Crystal; Symmetry; Functional; Calculated lowest direct band-gap energy E_dir [eV]
tetragonal Rb2AsOF5; I4mm; HSE06 hybrid DFT; 5.576